We ran PBEsol on the (0 0 1) surface plane of Ta4SiSe8 (space group F-43m) (slab thickness = 10.3 Å) and found that its work function is 4.27 eV.
We ran r2SCAN on the (0 1 0) surface plane of La3Pt3P2 (space group Cmcm) (slab thickness = 11.0 Å) and found that its work function is 3.38 eV.
When a film with its surfaces parallel to the (001) planes of CaIn2Ir4Ge4 (~13 Å thick, indexed on the ordered crystal's axes, outermost Ge replaced by Si) is calculated with LDA, the work function is 4.91 eV.
When the (0 1 0) surface plane of LaIrIn2 (space group Cmcm) (slab thickness = 15.3 Å) is calculated with BEEF-vdW, the work function is 3.31 eV.
When the (1 1 0) surface plane of Hf5MoFe4 (space group P4/mmm) (slab thickness = 6.6 Å) is calculated with r2SCAN+rVV10, the work function is 4.57 eV.
We ran r2SCAN on the (100) surface of In2SeS (space group P2/m) (18.5 Å film) (remark: doubtful) and found that its work function is 5.39 eV.
We ran r2SCAN on the (1 1 0) surface plane of ScPtPdIn (space group F-43m) (slab thickness = 6.9 Å) and found that its work function is 4.19 eV.
We ran r2SCAN on the (001) surface of FeCo2 (space group C2/m) (11.9 Å film) and found that its work function is 4.09 eV.
When a neutral Se-on-Zr antisite (Se_Zr) (next to 1 S, 4 Se and 1 Te) in a sheet of Zr3S2Se3Te (cell size N_atoms = 27) is calculated with PBEsol (remark: doubtful), the work function is 5.11 eV.
When the (10-10) surface plane of Y3PtAl3Ge2 (space group P-62m) (slab thickness = 6.0 Å) is calculated with LDA, the work function is 2.98 eV.
When a film with its surfaces parallel to the (001) planes of Sr2Pd (film thickness ~10 Å) is calculated with PBEsol+SOC, the work function is 2.42 eV.
When a nanosheet of TaW2S3Se3 (space group Cm) (N = 3 layers) is calculated with r2SCAN (remark: doubtful), the work function is 5.34 eV.